* amorphous InGaZnO4 (cooled at 3 K/ps), Zn atom (bonded to 4 O; 2.86 Å from the defect) at interstitial H (charge +1; as a hydroxyl; nearest metals Zn at 2.5 Å, In at 2.6 Å, Ga at 2.9 Å, Zn at 2.9 Å and Zn at 3.1 Å): LAK on r²SCAN geometries (remark: such values missed their lab check; a learned potential made the glass; includes a lasting rearrangement of the glass; the sign means little, as η is near 1) zinc-67 quadrupolar coupling C_Q 42.4 MHz